Simulation summary

Q: What does r²SCAN give for a neutral iridium-on-aluminum antisite (Ir_Al) (site 1 of 2) in ZrTiFe₂Ir₂Al₂ in P-4m2 (32-atom cell) (remark: doubtful: the moment doesn't fit the electron count, so bands are partly filled on this k-mesh)?
A: The net spin magnetization integrated over the cell is 3.031 μ_B and the largest on-site spin moment is 1.702 μ_B.